Calculated properties

compound & theory & interfacial work of separation [J/m^2] & shortest interatomic distance across the interface [Å] & contact potential [eV] \\
\hline
Ni3C(10-14)/Nb2AlC(0001) interface & r2SCAN+rVV10 & 5.12 & 2.23 & -0.0502 \\